Simulation summary

isolated Li atom on defective free-standing ML GaS (one V_S, upper face), adsorption from the upper side, relaxed / r2SCAN+rVV10 (remark: this method missed its lab check) / Δz from the sheet mid-plane (positive upward): 3.59 Å
isolated Ti atom on defective free-standing ML GaSe (one V_Se, upper face), transition state for permeation through the layer / r2SCAN+rVV10 / Δz from the sheet mid-plane (positive upward): -3.31 Å / Ti Bader charge: 1.34 e / μ_Ti (Hirshfeld): 1.20 Bohr magnetons / total magnetisation: 2 Bohr magnetons / shortest titanium–selenium distance: 2.48 Å / shortest titanium–gallium distance: 2.48 Å
one Sn atom on free-standing monolayer h-BN with a Stone-Wales defect, at the transition state for passing through / r2SCAN+rVV10 (remark: the atom heals the defect) / Δz from the sheet mid-plane (positive upward): 0.53 Å / Sn Bader charge: 1.35 e / μ_Sn (Hirshfeld): 0.06 Bohr magnetons / total magnetisation: 0 Bohr magnetons / shortest tin–nitrogen distance: 1.96 Å / shortest tin–boron distance: 2.42 Å
one Y atom on a free-standing trigonal-prismatic (1H) MoS2 monolayer missing one S atom from its upper face, adsorbed from below / r2SCAN+rVV10 (remark: this method missed its lab check) / Δz from the sheet mid-plane (positive upward): -3.00 Å
one Mo atom on free-standing monolayer 1T-HfSe2 with one Se vacancy in the upper face, where it lands from below / r2SCAN+rVV10 (remark: this method missed its lab check) / Δz from the sheet mid-plane (positive upward): -1.75 Å
one Au atom on free-standing monolayer 1H-MoS2 with two neighbouring S vacancies in the upper face, where it lands from above / r2SCAN+rVV10 (remark: this method missed its lab check) / Δz from the sheet mid-plane (positive upward): 1.94 Å
single Ta atom on freestanding 1T-TiS2 monolayer with one S vacancy in the top S layer, transition state for permeation through the layer / r2SCAN+rVV10 / Δz from the sheet mid-plane (positive upward): -1.29 Å / Ta Bader charge: 1.35 e / μ_Ta (Hirshfeld): 0.01 Bohr magnetons / total magnetisation: 3 Bohr magnetons / shortest tantalum–sulfur distance: 2.24 Å / shortest tantalum–titanium distance: 2.67 Å
one Cs atom on a free-standing trigonal-prismatic (1H) MoS2 monolayer missing one S atom from its upper face, adsorption from the upper side, relaxed / r2SCAN+rVV10 (remark: this method missed its lab check) / Δz from the sheet mid-plane (positive upward): 3.68 Å
one Li atom on free-standing monolayer 1H-MoSe2 with O in place of one Se of the upper face, where it lands from above / r2SCAN+rVV10 (remark: this method missed its lab check) / Δz from the sheet mid-plane (positive upward): 2.67 Å
single Co atom on freestanding 1H-WS2 monolayer with two adjacent S vacancies in the top S layer, adsorption from the upper side, relaxed / r2SCAN+rVV10 (remark: this method missed its lab check) / Δz from the sheet mid-plane (positive upward): 1.73 Å
one Ta atom on a free-standing trigonal-prismatic (1H) NbS2 monolayer missing one S atom from its upper face, adsorption from the upper side, relaxed / rev-vdW-DF2 (remark: the same calculation in r2SCAN+rVV10 missed its lab check) / Δz from the sheet mid-plane (positive upward): 2.01 Å
individual Au atom on a free-standing 1H-WSe2 membrane with a defect cut from its upper face by removing one W and three Se atoms bonded to it, at the site with the largest binding energy / r2SCAN+rVV10 / Δz from the sheet mid-plane (positive upward): -0.47 Å / Au Bader charge: -0.22 e / μ_Au (Hirshfeld): 0.03 Bohr magnetons / total magnetisation: 1 Bohr magnetons / shortest gold–selenium distance: 2.48 Å / shortest gold–tungsten distance: 2.94 Å
one Li atom on free-standing monolayer h-BN with a single N vacancy, where it lands from above / r2SCAN+rVV10 (remark: this method missed its lab check) / Δz from the sheet mid-plane (positive upward): 1.77 Å
isolated Ir atom on defective free-standing ML GaS (one V_S, upper face), adsorbed from below / r2SCAN+rVV10 (remark: this method missed its lab check) / Δz from the sheet mid-plane (positive upward): -3.76 Å
isolated Cu atom on defective free-standing ML GaSe (one V_Se, upper face), adsorbed from below / r2SCAN+rVV10 (remark: this method missed its lab check) / Δz from the sheet mid-plane (positive upward): -2.18 Å
one Mg atom on free-standing monolayer 1H-MoTe2 with one Te vacancy in the upper face, at the transition state for passing through / r2SCAN+rVV10 / Δz from the sheet mid-plane (positive upward): -1.72 Å / Mg Bader charge: 1.57 e / μ_Mg (Hirshfeld): 0.03 Bohr magnetons / total magnetisation: 0 Bohr magnetons / shortest magnesium–tellurium distance: 2.48 Å / shortest magnesium–molybdenum distance: 2.67 Å
one Cr atom on free-standing monolayer 1T-ZrS2 with one S vacancy in the upper face, at the transition state for passing through / r2SCAN+rVV10 / Δz from the sheet mid-plane (positive upward): -0.34 Å / Cr Bader charge: 0.71 e / μ_Cr (Hirshfeld): 3.44 Bohr magnetons / total magnetisation: 2 Bohr magnetons / shortest chromium–sulfur distance: 2.34 Å / shortest chromium–zirconium distance: 2.65 Å
one Sr atom on a free-standing trigonal-prismatic (1H) WS2 monolayer missing one S atom from its upper face, transition state for permeation through the layer / r2SCAN+rVV10 / Δz from the sheet mid-plane (positive upward): -0.60 Å / Sr Bader charge: 1.16 e / μ_Sr (Hirshfeld): 0.00 Bohr magnetons / total magnetisation: 0 Bohr magnetons / shortest strontium–sulfur distance: 2.48 Å / shortest strontium–tungsten distance: 2.49 Å
one Pb atom on free-standing monolayer 1H-MoS2 with one S vacancy in the upper face, where it lands from below / r2SCAN+rVV10 (remark: this method missed its lab check) / Δz from the sheet mid-plane (positive upward): -3.39 Å
single K atom on bicrystalline freestanding monolayer h-BN, 21.8° tilt boundary, 5-7 ring structure with N-N bonds, at the site with the largest binding energy / r2SCAN+rVV10 / Δz from the sheet mid-plane (positive upward): -2.59 Å / K Bader charge: 0.89 e / μ_K (Hirshfeld): 0.00 Bohr magnetons / total magnetisation: 1 Bohr magnetons / shortest potassium–nitrogen distance: 2.58 Å
one Cd atom on a free-standing 1H-WSe2 sheet with an isolated W vacancy, adsorption from the upper side, relaxed / r2SCAN+rVV10 (remark: this method missed its lab check) / Δz from the sheet mid-plane (positive upward): 0.00 Å
single Mn atom on freestanding 1T-HfS2 monolayer with one S vacancy in the top S layer, adsorption from the upper side, relaxed / r2SCAN+rVV10 (remark: this method missed its lab check) / Δz from the sheet mid-plane (positive upward): 2.05 Å
single Pd atom on unsupported 1H-phase MoS2 monolayer with one substitutional O at an upper-face S site, transition state for permeation through the layer / r2SCAN+rVV10 (remark: the top is a crossing of two electronic states) / Δz from the sheet mid-plane (positive upward): -0.26 Å / Pd Bader charge: 0.03 e / shortest palladium–sulfur distance: 2.28 Å / shortest palladium–molybdenum distance: 2.41 Å / sheet distortion energy (E_dist): 7.06 eV
single Nb atom on freestanding 1T-PtSe2 monolayer with one Se vacancy in the top Se layer, transition state for permeation through the layer / r2SCAN+rVV10 / Δz from the sheet mid-plane (positive upward): -2.11 Å / Nb Bader charge: 1.23 e / μ_Nb (Hirshfeld): 1.65 Bohr magnetons / total magnetisation: 5 Bohr magnetons / shortest niobium–selenium distance: 2.39 Å / shortest niobium–platinum distance: 2.90 Å
single Hf atom on freestanding 1T-ZrS2 monolayer with one S vacancy in the top S layer, adsorption from the upper side, relaxed / r2SCAN+rVV10 (remark: this method missed its lab check) / Δz from the sheet mid-plane (positive upward): 2.26 Å
single Rh atom on bicrystalline freestanding monolayer h-BN, 21.8° tilt boundary, 5-7 ring structure with N-N bonds, adsorbed from below / r2SCAN+rVV10 (remark: this method missed its lab check) / Δz from the sheet mid-plane (positive upward): -1.98 Å
single Y atom on bicrystalline freestanding monolayer h-BN, 21.8° tilt boundary, 5-7 ring structure with B-B bonds, adsorption from the upper side, relaxed / r2SCAN+rVV10 (remark: this method missed its lab check) / Δz from the sheet mid-plane (positive upward): 1.89 Å
single Fe atom on freestanding 1T-ZrS2 monolayer with one S vacancy in the top S layer, adsorbed from below / r2SCAN+rVV10 (remark: this method missed its lab check) / Δz from the sheet mid-plane (positive upward): -1.57 Å
one K atom on free-standing monolayer 1H-NbS2 with one S vacancy in the upper face, at the transition state for passing through / rev-vdW-DF2 / Δz from the sheet mid-plane (positive upward): -0.63 Å / K Bader charge: 0.70 e / μ_K (Hirshfeld): 0.00 Bohr magnetons / total magnetisation: 0 Bohr magnetons / shortest potassium–sulfur distance: 2.68 Å / shortest potassium–niobium distance: 3.07 Å
one Fe atom on free-standing monolayer h-BN with a 21.8° tilt boundary of pentagons and heptagons, with B-B bonds, at the transition state for passing through / r2SCAN+rVV10 / Δz from the sheet mid-plane (positive upward): 0.33 Å / Fe Bader charge: 0.59 e / μ_Fe (Hirshfeld): 2.03 Bohr magnetons / total magnetisation: 2 Bohr magnetons / shortest iron–nitrogen distance: 1.77 Å / shortest iron–boron distance: 1.81 Å
single Au atom on freestanding 1H-WS2 monolayer with two adjacent S vacancies in the top S layer, transition state for permeation through the layer / r2SCAN+rVV10 / Δz from the sheet mid-plane (positive upward): -0.25 Å / Au Bader charge: -0.47 e / μ_Au (Hirshfeld): 0.06 Bohr magnetons / total magnetisation: 1 Bohr magnetons / shortest gold–sulfur distance: 2.38 Å / shortest gold–tungsten distance: 2.42 Å
single Ir atom on bicrystalline freestanding monolayer h-BN, 21.8° tilt boundary, 5-7 ring structure with B-B bonds, adsorbed from below / r2SCAN+rVV10 (remark: this method missed its lab check) / Δz from the sheet mid-plane (positive upward): -2.06 Å